Formula & Case & Functional & Remark & Result \\
\hline
the reaction HCN* → CH* + N* on Rh(111) precovered with 2.0 CN per nm² & 1.01 nm² cell & harmonic transition-state theory on RPBE//rev-vdW-DF2 & any barrier to entering the layer is left out & log10 of the reaction probability per collision from the gas (300 °C, if the layer doesn't block it) -5.4 \\
gas-phase dissociative ionization e⁻ + Al(iPr)Cl → Al(iPr) + Cl⁺ + 2 e⁻ & - & ωB97M-V//ωB97X-D3(BJ) & not checked against measurements & thermochemical threshold energy at 0 K 16.59 eV \\
reaction 2 NH2* → NH3* + NH* on N/Ti-terminated TiN(100) & - & rev-vdW-DF2 & - & N-H distance in the transition state (breaking bond) 1.29 Å; N-H distance in the transition state (forming bond) 1.34 Å; magnitude of the transition state's imaginary frequency (rigid slab) 1142 cm-1; net Bader charge on the adsorbate in the transition state -0.95 e; zero-point correction to the forward barrier -0.08 eV \\
amorphous Al2O3 with 7.2 OH per nm² & reaction Zr(NMe2)4 → Zr(NMe2)3* + NMe2* (Zr(NMe2)4 = tetrakis(dimethylamido)zirconium), 1.11 nm² cell & r2SCAN+rVV10 & this method missed its lab check on barriers; crowded by its periodic images; includes a surface proton's move; one patch of a glass that a learned potential made; other bonds change too; the saddle may be that of another motion; the slab has a lower form & activation barrier (from the adsorbed state) 1.11 eV \\
B at the coincidence boundary between Mo (110) and TiN (001) & solute coverage 1 atom per 0.84 nm², 12:10 coincidence cell, 26.2° rotation, TiN strained -1.9% and -4.1% & r2SCAN & not checked against measurements; an idealized interface, with no sites tried inside the TiN & segregation energy from an interstitial site in bulk Mo (negative if bound) (most stable site) -4.03 eV \\
amorphous SiO₂ surface bearing 4.1 OH groups per nm² & methoxo(methyl)bis(methylcyclopentadienyl)hafnium adsorbed on a full inhibitor layer of acetic acid (bound by AcOH + OH* → C2H3O2* + H2O; 3.4 per nm²), at a gas pressure of 10 Pa, in a 1.45 nm² simulation cell & transition-state theory on optB88-vdW//r2SCAN+rVV10 & not checked against measurements; one patch of a glass that a learned potential made; the slab has a lower form; with estimated vibrations & log10 of the equilibrium fractional coverage by the intact molecule, ignoring reactions (250 °C) -4.9 \\
otherwise H-covered Si(001)-2×1 & reaction Cl* + H* → HCl(g) (recombinative desorption) at neighbouring atoms of two dimers in one row (Si-Cl and Sn-H), 2.36 nm² cell & HSE06-D3(BJ)//r2SCAN+rVV10 with a CCSD(T) cluster correction & r2SCAN+rVV10 missed its lab check on barriers; the saddle may be that of another motion & activation barrier 2.31 eV; reverse barrier (from the adsorbed products) 0.04 eV \\
vacancy-compensated Zn-doped wurtzite Al₀.₆₇Sc₀.₃₃N (Zn on 12.5% of cation sites, vacancies on 4.17% of N sites) & zero pressure, one Al₂₆Sc₁₆Zn₆N₄₆ SQS & r2SCAN & not checked against measurements & lattice constant a 3.314 Å; lattice constant c 4.966 Å \\